Compound  Space group  Case  Functional  Remark  Result
fully OH-covered Si-face 4H-SiC(0001) surface (one OH on each surface Si)  -  band of the bend of OH bonded to Si (7 modes per cell) at the reacting site before the step O-H* + Hf(NMe2)4 → O-Hf(NMe2)3* + HNMe2, 1.0 nm² cell  r2SCAN+rVV10  an idealized termination  intensity-weighted mean harmonic frequency 1038 cm-1; harmonic frequency with H replaced by D 769 cm-1
clean β-Ga2O3(010) surface  -  band of the symmetric C-H stretch of CH3 bonded to N (2 modes per cell) at the reacting site after the step SiMe3(NMe2) → SiMe3* + NMe2*, 1.4 nm² cell  r2SCAN+rVV10  such values missed their lab check in r2SCAN+rVV10; the product may have lower forms  intensity-weighted mean harmonic frequency 2994 cm-1; anharmonicity-corrected wavenumber (Morse model) 2864 cm-1; harmonic frequency with H replaced by D 2151 cm-1
α-cristobalite SiO2(101) slab bearing 4.9 single silanols (≡Si-OH) per square nanometer of surface  -  band of the bend of OH bonded to Si (mixed with the Si-O stretch of OH bonded to Si; one mode per cell) at the reacting site before the step O-HfCl3* + H2Se → O-HfCl2(SeH)* + HCl (earlier: HfCl4 binds at O-H and loses Cl as HCl), 1.6 nm² cell  HSE06-D3(BJ)  such values missed their lab check in r2SCAN+rVV10  harmonic wavenumber 918 cm-1
α-aluminium oxide  -  C substitutional on Al neighboring a C substitutional on Al (CAl–CAl), charge +4, Ci symmetry, local vibrational mode: the 3rd highest of 6, shared by the defect's C and C  PBEsol at r2SCAN's lattice  its lab check passed, but had no case like this  harmonic wavenumber 1311 cm-1
bare TiN(100)  -  band of the antisymmetric C-H stretch of CH3 bonded to Si (4 modes per cell) at the reacting site after the step SiMe3Cl → SiMe3* + Cl*, 1.2 nm² cell  r2SCAN+rVV10  such values missed their lab check in r2SCAN+rVV10; the product may have lower forms  intensity-weighted mean harmonic frequency 3073 cm-1; anharmonicity-corrected wavenumber (Morse model) 2942 cm-1; harmonic frequency with H replaced by D 2273 cm-1
bare Mo(110)  -  band of the antisymmetric deformation of CH3 bonded to C (the lower in wavenumber of 2 such; one mode per cell) at the reacting site after the step ZnEt2 → ZnEt* + Et*, 1.1 nm² cell  r2SCAN+rVV10  such values missed their lab check in r2SCAN+rVV10; the product may have lower forms  harmonic wavenumber 1341 cm-1; harmonic frequency with H replaced by D 958 cm-1
Ge(100)-(2×1) surface made up of H–Ge–Ge–SH dimers with all SH groups on one side of the row  -  band of the antisymmetric deformation of CH3 bonded to Si (6 modes per cell) at the reacting site after the step S-H* + SiMe3(NMe2) → S-SiMe3* + HNMe2, 1.3 nm² cell  r2SCAN+rVV10  the product may have lower forms  intensity-weighted mean harmonic frequency 1434 cm-1; harmonic frequency with H replaced by D 1035 cm-1
Si(110) covered with hydrogen except at the reacting site  -  band of the antisymmetric stretch of H bonded to B and Ge (one mode per cell) at the reacting site after the step B2H6(g) → BH3* + BH3(g) (at two bonded surface atoms (bare Ge and bare Ge)), 1.3 nm² cell  DFT-PBEsol  the product may have lower forms  harmonic wavenumber 1305 cm-1
α-quartz germanium oxide  P3121  Si substitutional on Ge neighboring a Si substitutional on Ge (SiGe–SiGe), charge 0, C1 symmetry, local vibrational mode: the 3rd highest of 16  RPBE at r2SCAN's lattice  its lab check passed, but had no case like this; may lie within the host's longitudinal optical band  harmonic wavenumber 982 cm-1
(NH2 + H)/AlN(10-10) at full coverage (one NH2 atop each surface Al, one H atop each surface N)  -  band of the torsion of NH2 bonded to Al (mixed with the wag of NH2 bonded to Al; one mode per cell) at the reacting site after the step N-H* + N-Hf(NH2)3* → (N)2Hf(NH2)2* + NH3 (earlier: HfCl4 binds at N-H and loses Cl as HCl, then NH3 replaces the grafted group's Cl with NH2, releasing HCl (three times)), 0.9 nm² cell  rev-vdW-DF2  the product may have lower forms; less sure, as it couples to atoms that were held  harmonic wavenumber 580 cm-1
zinc monoselenide  -  Zn vacancy neighboring a Li substitutional on Zn (VZn–LiZn), charge -1, Cs symmetry, local vibrational mode: the 2nd highest of 2  DFT-r2SCAN  -  harmonic wavenumber 364 cm-1; ω_harm (64-site cell, 1 k-point) 371 cm-1; harmonic mode frequency ω (defect Li as ⁶Li instead of ⁷Li) 391 cm-1
β-Si3N4(0001) with 6.0 NH2 and 6.0 NH per nm²  -  band of the scissor of NH2 bonded to Hf (2 modes per cell) at the reacting site after the step N-Hf(NH2)(NEtMe)2* + NH3 → N-Hf(NH2)2(NEtMe)* + HNEtMe (earlier: Hf(NEtMe)4 binds at N-H and loses NEtMe as HNEtMe, then NH3 replaces the grafted group's NEtMe with NH2, releasing HNEtMe), 1.5 nm² cell  DFT-PBEsol  such values missed their lab check in r2SCAN+rVV10; the product may have lower forms  intensity-weighted mean harmonic frequency 1466 cm-1